First-principles data

Crystal & System & Method & Remark & Result \\
\hline
amorphous TiO₂ with 4.1 OH/nm² & reaction TiCl4 → TiCl3* + Cl*, supercell area 1.46 nm², p_gas = 10 Pa & transition-state theory on ωB97M-V//r²SCAN+rVV10 & r2SCAN+rVV10 missed its lab check on sticking probabilities; one patch of a glass that a learned potential made; the adsorbed molecule has a nearly broken bond; the product can fall back, so it assumes a further step that takes 1 s; with estimated vibrations & log10 of the net turnover frequency in s⁻¹ at 150 °C, neglecting competing reactions -3.2; log10 of the net turnover frequency in s⁻¹ at 250 °C, neglecting competing reactions -2.7; log10 of the net turnover frequency in s⁻¹ at 350 °C, neglecting competing reactions -3.8; log10 of the net turnover frequency in s⁻¹ at 450 °C, neglecting competing reactions -5.1 \\
bare Ru(0001) & reaction Ru(chd)(CO)3 → Ru(chd)(CO)2* + CO* (Ru(chd)(CO)3 = tricarbonyl(1,3-cyclohexadiene)ruthenium) at a full inhibitor layer of (dimethylamino)trimethylsilane (bound by SiMe3(NMe2) → SiC5H14N* + ½ H2; 1.9 per nm²), 1.57 nm² cell, gas at 10 Pa & transition-state theory on r²SCAN+rVV10 & not checked against measurements; from a constrained structure, not a true saddle; the inhibitors move aside, over an unknown barrier; the rate leaves out the wait in a deeper state, so may be far too fast; the top may be a constrained point on the way into the layer; with estimated vibrations & log10 of the net turnover frequency in s⁻¹ at 150 °C, neglecting competing reactions 3.3; log10 of the net turnover frequency in s⁻¹ at 250 °C, neglecting competing reactions 2.3; log10 of the net turnover frequency in s⁻¹ at 350 °C, neglecting competing reactions 1.6 \\
bare Mo(110) & reaction MoO2Cl2 → MoOCl2* + O* at a full inhibitor layer of CF3COOH (bound by CF3COOH → C2OF3* + O* + ½ H2; 3.9 per nm²), 1.54 nm² cell, gas at 10 Pa & transition-state theory on r²SCAN+rVV10 & not checked against measurements; its electronic state is in doubt; the product can fall back, so it assumes a further step that takes 1 s; with estimated vibrations & log10 of the net turnover frequency in s⁻¹ at 250 °C, neglecting competing reactions -2.4; log10 of the net turnover frequency in s⁻¹ at 400 °C, neglecting competing reactions -2.4; log10 of the net turnover frequency in s⁻¹ at 550 °C, neglecting competing reactions -4.4 \\
methylated amorphous SiO2 (a model of SiOCH), with 2.8 Si-CH3 and 1.4 OH per nm², carrying the product of O-H* + Ru(cymene)(chd) → O-Ru(cymene)(chd·H)* & reaction Ru(cymene)(chd·H)* + H2 → RuH(cymene)(chd·H)* + H* (with that H on an atom that held the fragment), 1.45 nm² cell, gas at 10 Pa & transition-state theory on r²SCAN+rVV10 & not checked against measurements; a by-product's leaving isn't counted; a lower path may exist; a product has no bond to the surface, and might desorb; one patch of a glass that a learned potential made; other bonds change too; the product can fall back, so it assumes a further step that takes 1 s; the slab may have a lower form; with estimated vibrations & log10 of the net turnover frequency in s⁻¹ at 150 °C, neglecting competing reactions -9.4; log10 of the net turnover frequency in s⁻¹ at 250 °C, neglecting competing reactions -6.9; log10 of the net turnover frequency in s⁻¹ at 350 °C, neglecting competing reactions -6.4; log10 of the net turnover frequency in s⁻¹ at 450 °C, neglecting competing reactions -6.9 \\
amorphous Ta₂O₅ with 4.7 OH/nm² & reaction O-H* + MoCl5 → O-MoCl4* + HCl at a full inhibitor layer of butylphosphonic acid (bound by BuPO3H2 + OH* → PC4H10O3* + H2O; 4.7 per nm²), less one molecule per cell,, supercell area 1.27 nm², p_gas = 10 Pa & transition-state theory on r²SCAN+rVV10 & not checked against measurements; from a constrained structure, not a true saddle; one patch of a glass that a learned potential made; other bonds change too; the reference layer relaxed to a lower form; the separated products may be too high; the slab has a lower form; with estimated vibrations & log10 of the net turnover frequency in s⁻¹ at 250 °C, neglecting competing reactions -12.5; log10 of the net turnover frequency in s⁻¹ at 400 °C, neglecting competing reactions -9.8; log10 of the net turnover frequency in s⁻¹ at 550 °C, neglecting competing reactions -8.1 \\
W(110) (clean surface) & reaction HfI4 → HfI3* + I* at a full inhibitor layer of pyridine (bound by pyridine → C5H4N* + ½ H2; 4.7 per nm²), supercell area 1.48 nm², p_gas = 10 Pa & transition-state theory on r²SCAN+rVV10 & not checked against measurements; from a constrained structure, not a true saddle; the inhibitors move aside, over an unknown barrier; the product can fall back, so it assumes a further step that takes 1 s; with estimated vibrations & log10 of the net turnover frequency in s⁻¹ at 150 °C, neglecting competing reactions -15.8; log10 of the net turnover frequency in s⁻¹ at 250 °C, neglecting competing reactions -15.5; log10 of the net turnover frequency in s⁻¹ at 350 °C, neglecting competing reactions -15.3 \\
Cu2O(100) with 5.6 bridging OH per nm² (a model of copper's native oxide) & reaction O-H* + Ru(tmm)(CO)3 → O-Ru(CO)3(tmm·H)* (Ru(tmm)(CO)3 = tricarbonyl(trimethylenemethane)ruthenium) at a full inhibitor layer of bis(dimethylamino)dimethylsilane (bound by SiMe2(NMe2)2 + H* → SiC4H12N* + C2H7N; 1.4 per nm²), less one molecule per cell,, 1.43 nm² cell, gas at 10 Pa & transition-state theory on rev-vdW-DF2//r²SCAN+rVV10 & not checked against measurements; the product can fall back, so it assumes a further step that takes 1 s; with estimated vibrations & log10 of the net turnover frequency in s⁻¹ at 150 °C, neglecting competing reactions -11.6; log10 of the net turnover frequency in s⁻¹ at 250 °C, neglecting competing reactions -12.1; log10 of the net turnover frequency in s⁻¹ at 350 °C, neglecting competing reactions -12.3 \\
amorphous Si₃N₄ surface with 4.3 NH₂ nm⁻² and 4.3 NH nm⁻² & reaction Hf(NEtMe)4 → HfC12H32N4* (in which the surface's N-Si bond parts; Hf(NEtMe)4 = tetrakis(ethylmethylamido)hafnium), supercell area 2.33 nm², p_gas = 10 Pa & transition-state theory on optB88-vdW//r²SCAN+rVV10 & r2SCAN+rVV10 missed its lab check on sticking probabilities; its edge-sharing tetrahedra may be unusually reactive; one patch of a glass that a learned potential made; other bonds change too; the slab has a lower form; with estimated vibrations & log10 of the net turnover frequency in s⁻¹ at 150 °C, neglecting competing reactions -6.0; log10 of the net turnover frequency in s⁻¹ at 250 °C, neglecting competing reactions -5.8; log10 of the net turnover frequency in s⁻¹ at 350 °C, neglecting competing reactions -5.7; log10 of the net turnover frequency in s⁻¹ at 450 °C, neglecting competing reactions -5.5 \\
Pt(111) (clean surface) & reaction MoCl5 → MoCl4* + Cl* at a full inhibitor layer of trimethoxy(propyl)silane (bound by Si(nPr)(OMe)3 → SiC6H15O3* + ½ H2; 1.8 per nm²), less one molecule per cell,, supercell area 1.67 nm², p_gas = 10 Pa & transition-state theory on r²SCAN+rVV10 & not checked against measurements; the product can fall back, so it assumes a further step that takes 1 s; with estimated vibrations & log10 of the net turnover frequency in s⁻¹ at 250 °C, neglecting competing reactions 0.1; log10 of the net turnover frequency in s⁻¹ at 400 °C, neglecting competing reactions 0.2; log10 of the net turnover frequency in s⁻¹ at 550 °C, neglecting competing reactions 0.3 \\
amorphous Al₂O₃ with 7.2 OH/nm² & reaction O-H* + MoCl5 → O-MoCl4* + HCl at a full inhibitor layer of butylsilane (bound by SiH3(nBu) + H* → SiC4H11* + H2; 2.7 per nm²), supercell area 1.11 nm², p_gas = 10 Pa & transition-state theory on HSE06-D3(BJ)//r²SCAN+rVV10 & not checked against measurements; an unconfirmed saddle; one patch of a glass that a learned potential made; the separated products may be too high; the slab has a lower form; with estimated vibrations & log10 of the net turnover frequency in s⁻¹ at 250 °C, neglecting competing reactions -3.2; log10 of the net turnover frequency in s⁻¹ at 400 °C, neglecting competing reactions -3.0; log10 of the net turnover frequency in s⁻¹ at 550 °C, neglecting competing reactions -2.9 \\
disordered RuO₂ layer on Ru(0001), with 3.8 OH per nm² (a model of ruthenium's native oxide) & reaction Ru(tmm)(CO)3 → C7H5O3Ru* + H* (by C-H scission; Ru(tmm)(CO)3 = tricarbonyl(trimethylenemethane)ruthenium), supercell area 1.57 nm², p_gas = 10 Pa & transition-state theory on rev-vdW-DF2//r²SCAN+rVV10 & this method missed its lab check on sticking probabilities; a by-product's leaving isn't counted; includes a change of the surface's moments; its electronic state is in doubt; one patch of a glass that a learned potential made; the adsorbed molecule has a nearly broken bond; the product can fall back, so it assumes a further step that takes 1 s; with estimated vibrations & log10 of the net turnover frequency in s⁻¹ at 150 °C, neglecting competing reactions -16.5; log10 of the net turnover frequency in s⁻¹ at 250 °C, neglecting competing reactions -16.1; log10 of the net turnover frequency in s⁻¹ at 350 °C, neglecting competing reactions -15.7; log10 of the net turnover frequency in s⁻¹ at 450 °C, neglecting competing reactions -15.5 \\
bare TiN(100) & reaction Zr(NMe2)4 → C8H23N4Zr* + H* (by C-H scission, on the surface's metal atoms; Zr(NMe2)4 = tetrakis(dimethylamido)zirconium) at a full inhibitor layer of butanethiol (bound by BuSH → C4H9S* + ½ H2; 5.6 per nm²), 1.78 nm² cell, gas at 10 Pa & transition-state theory on r²SCAN+rVV10 & not checked against measurements; from a constrained structure, not a true saddle; the final products' energy is unknown; the inhibitors move aside, over an unknown barrier; the reference layer relaxed to a lower form; with estimated vibrations & log10 of the net turnover frequency in s⁻¹ at 150 °C, neglecting competing reactions -56.9; log10 of the net turnover frequency in s⁻¹ at 250 °C, neglecting competing reactions -47.5; log10 of the net turnover frequency in s⁻¹ at 350 °C, neglecting competing reactions -41.1 \\
bare Cu(111) & reaction RuO4 → RuO3* + O* at a full inhibitor layer of acetylacetone (enol) (bound by Hacac → C5H7O2* + ½ H2; 2.7 per nm²), less one molecule per cell,, 1.48 nm² cell, gas at 10 Pa & transition-state theory on rev-vdW-DF2//r²SCAN+rVV10 & not checked against measurements; the product can fall back, so it assumes a further step that takes 1 s; with estimated vibrations & log10 of the net turnover frequency in s⁻¹ at 150 °C, neglecting competing reactions -7.0; log10 of the net turnover frequency in s⁻¹ at 250 °C, neglecting competing reactions -5.5; log10 of the net turnover frequency in s⁻¹ at 350 °C, neglecting competing reactions -4.5 \\
hydroxylated monoclinic ZrO₂(1̄11) with 4.5 bridging OH nm⁻² & reaction O-H* + Ru(tmm)(CO)3 → O-Ru(CO)3(tmm·H)* (Ru(tmm)(CO)3 = tricarbonyl(trimethylenemethane)ruthenium) at a full inhibitor layer of 3-hexyne (bound by hexyne + H* → C6H11*; 3.0 per nm²), supercell area 1.33 nm², p_gas = 10 Pa & transition-state theory on rev-vdW-DF2//r²SCAN+rVV10 & not checked against measurements; a higher saddle may lie on the way; the product can fall back, so it assumes a further step that takes 1 s; with estimated vibrations & log10 of the net turnover frequency in s⁻¹ at 150 °C, neglecting competing reactions -44.4; log10 of the net turnover frequency in s⁻¹ at 250 °C, neglecting competing reactions -38.5; log10 of the net turnover frequency in s⁻¹ at 350 °C, neglecting competing reactions -34.5 \\
amorphous HfO2 with 6.7 OH per nm² & reaction O-H* + HfI4 → O-HfI3* + HI at a full inhibitor layer of bis(dimethylamino)dimethylsilane (bound by SiMe2(NMe2)2 + H* → SiC4H12N* + C2H7N; 1.7 per nm²), 1.19 nm² cell, gas at 10 Pa & transition-state theory on r²SCAN+rVV10 & not checked against measurements; an unconfirmed saddle; includes a rearrangement of the surface; one patch of a glass that a learned potential made; other bonds change too; with estimated vibrations & log10 of the net turnover frequency in s⁻¹ at 150 °C, neglecting competing reactions 4.0; log10 of the net turnover frequency in s⁻¹ at 250 °C, neglecting competing reactions 3.9; log10 of the net turnover frequency in s⁻¹ at 350 °C, neglecting competing reactions 3.9 \\
Si(100)-(2×1), with one H on each dimer atom & reaction [C4H9O3P]H* + Hf(NMe2)4 → [C4H9O3P]Hf(NMe2)3* + HNMe2 (Hf(NMe2)4 = tetrakis(dimethylamido)hafnium) at a full inhibitor layer of butylphosphonic acid (bound by BuPO3H2 + H* → PC4H10O3* + H2; 5.1 per nm²), 1.18 nm² cell, gas at 10 Pa & transition-state theory on HSE06-D3(BJ)//r²SCAN+rVV10 & not checked against measurements; from a constrained structure, not a true saddle; the final products' energy is unknown; with estimated vibrations & log10 of the net turnover frequency in s⁻¹ at 150 °C, neglecting competing reactions -52.6; log10 of the net turnover frequency in s⁻¹ at 250 °C, neglecting competing reactions -43.6; log10 of the net turnover frequency in s⁻¹ at 350 °C, neglecting competing reactions -37.4 \\
a-WO₃ with 4.1 OH/nm² (W native oxide model) & reaction O-H* + HfCl4 → O-HfCl3* + HCl at a full inhibitor layer of (dimethylamino)trimethylsilane (bound by SiMe3(NMe2) + H* → SiC3H9* + C2H7N; 2.7 per nm²), less one molecule per cell,, supercell area 1.46 nm², p_gas = 10 Pa & transition-state theory on r²SCAN+rVV10 & not checked against measurements; from a constrained structure, not a true saddle; one patch of a glass that a learned potential made; with estimated vibrations & log10 of the net turnover frequency in s⁻¹ at 150 °C, neglecting competing reactions -7.2; log10 of the net turnover frequency in s⁻¹ at 250 °C, neglecting competing reactions -5.9; log10 of the net turnover frequency in s⁻¹ at 350 °C, neglecting competing reactions -5.1 \\
Co(0001) (clean surface) & reaction Hf(NMe2)4 → Hf(NMe2)3* + NMe2* (Hf(NMe2)4 = tetrakis(dimethylamido)hafnium) at a full inhibitor layer of butanethiol (bound by BuSH → C4H9S* + ½ H2; 6.1 per nm²), supercell area 1.47 nm², p_gas = 10 Pa & transition-state theory on optB88-vdW//r²SCAN+rVV10 & not checked against measurements; a structure isn't fully relaxed; a surface atom is drawn up, over an unknown barrier; an inhibitor lifts off the surface, over an unknown barrier; from a constrained structure, not a true saddle; includes a rearrangement of the surface; the final products' energy is unknown; the inhibitors move aside, over an unknown barrier; with estimated vibrations & log10 of the net turnover frequency in s⁻¹ at 150 °C, neglecting competing reactions -50.3; log10 of the net turnover frequency in s⁻¹ at 250 °C, neglecting competing reactions -41.7; log10 of the net turnover frequency in s⁻¹ at 350 °C, neglecting competing reactions -35.9 \\
clean NiSi(010) (Pnma setting, b the shortest axis) & reaction BuSH → C4H9S* + H* (by C-H scission; BuSH = butanethiol), supercell area 1.13 nm², p_gas = 10 Pa & transition-state theory on rev-vdW-DF2//r²SCAN+rVV10 & this method missed its lab check on sticking probabilities; assumes that the H is carried off; the slab has a lower form; with estimated vibrations & log10 of the net turnover frequency in s⁻¹ at 150 °C, neglecting competing reactions 0.7; log10 of the net turnover frequency in s⁻¹ at 250 °C, neglecting competing reactions 0.5; log10 of the net turnover frequency in s⁻¹ at 350 °C, neglecting competing reactions 0.3; log10 of the net turnover frequency in s⁻¹ at 450 °C, neglecting competing reactions 0.2 \\